Calculated properties

Task: estimate the r2SCAN+SOC result for orthorhombic YSmO$_2$Br$_2$ (Imma) ((001) biaxial strain, ε = -1%).
Answer: highest spin magnetic moment among all atomic sites 4.813 μ_B and magnitude of the largest atomic orbital magnetic moment 0.405 μ_B

Q: What does HSE06 hybrid DFT give for monoclinic V$_2$MnO$_6$?
A: The highest spin magnetic moment among all atomic sites is 4.500 μ_B.

Task: estimate the DD-RSH-CAM result for trigonal lithium ruthenium fluoride (LiRuF$_6$) (P312) (ε$_{biax}$ = +2.4% in the (0001) plane, all other strains zero).
Answer: highest spin magnetic moment among all atomic sites 2.114 μ_B

Task: estimate the HSE06+D3(BJ) result for monoclinic copper fluoride (CuF$_3$) (C2/m).
Answer: highest spin magnetic moment among all atomic sites 1.285 μ_B

Task: estimate the DFT-LDA result for rhombohedral sodium manganese tin chloride (Na$_2$MnSnCl$_6$) (R3).
Answer: highest spin magnetic moment among all atomic sites 4.284 μ_B and m$_h$* (harmonic average over directions) 0.776 m_e

Task: estimate the N12 result for monoclinic CoSi$_2$N$_2$S$_2$ (C2/m) (pressurized to 2 GPa).
Answer: highest spin magnetic moment among all atomic sites 0.927 μ_B

Task: estimate the r2SCAN meta-GGA result for RbCoF6 (R-3m) (remark: doubtful: two programs disagree under PBEsol).
Answer: highest spin magnetic moment among all atomic sites 1.455 μ_B

Task: estimate the PBEsol+U result for rhombohedral MoSbF$_6$ (R-3).
Answer: highest spin magnetic moment among all atomic sites 2.366 μ_B

Q: What does r2SCAN meta-GGA give for cubic NiCu$_3$ intermetallic (Pm-3m) (in the NiPt$_3$ lattice)?
A: The highest spin magnetic moment among all atomic sites is 0.000 μ_B.

Task: estimate the HSE06 hybrid DFT result for trigonal hafnium vanadium phosphide (Hf$_3$VP$_4$) (P3m1) (remark: doubtful).
Answer: highest spin magnetic moment among all atomic sites 2.145 μ_B

Q: What does BEEF-vdW give for orthorhombic copper manganese zirconium sulfide (Cu$_2$MnZrS$_4$) (Fmm2)?
A: The highest spin magnetic moment among all atomic sites is 4.173 μ_B.

Task: estimate the r2SCAN meta-GGA result for trigonal manganese mercury sulfide (MnHgS$_2$) (P3m1) (in the CdHgS$_2$ lattice).
Answer: highest spin magnetic moment among all atomic sites 4.516 μ_B